First-principles data

Crystal & System & Functional & Remark & log10(uptake rate on H-terminated Si / uptake rate on SiO$_{2}$) at 150 °C (lower bound) & log₁₀ of the H-terminated Si to SiO$_{2}$ uptake-rate ratio at 150 °C (upper limit) \\
\hline
Si(100)-(2×1), with one H on each dimer atom versus amorphous SiO2 with 4.1 OH per nm² & initial uptake of (2,4-dimethylpentadienyl)(ethylcyclopentadienyl)ruthenium with no inhibitor, precursor at 10 Pa & transition-state theory on optB88-vdW//r2SCAN+rVV10 (no better than guessing on published processes) & r2SCAN+rVV10 missed its lab check on sticking probabilities; first steps on ideal surfaces, not a film's selectivity; one patch of a glass that a learned potential made; the limits are for a further step that takes 1 s or no time; the slab has a lower form; this approach missed its lab check on selectivity; uptake on SiO2 is rough & -12.7 & -8.4 \\